According to r2SCAN, recoil-free γ-ray resonance absorption by gold-197 in Ag₄AuBa₁₀ (#166) has a Mössbauer quadrupole splitting of gold of 0.70 mm/s, an EFG Vzz (Au) of 6.57 ×10²¹ V/m² and an asymmetry parameter of the electric field gradient at Au of 0.00.

At the r2SCAN+rVV10 level, recoil-free γ-ray resonance absorption by gold-197 in Au₂Rb₂Se₄Th (#12) shows a Mössbauer quadrupole splitting of gold of 2.06 mm/s, an EFG Vzz (Au) of 19.4 ×10²¹ V/m² and an asymmetry parameter of the electric field gradient at Au of 0.09.